{"compound": "CsCl-type AuSc", "method": "vdW-DF3-opt2", "a-axis length [Å]": 3.372, "measured": "a = 3.37 Å (CsCl type, 298 K)"}